We ran PBE on HfN in P63/mmc, no. 194 (remark: doubtful) and found that its mean Fermi velocity is 5.035 10⁵ m/s.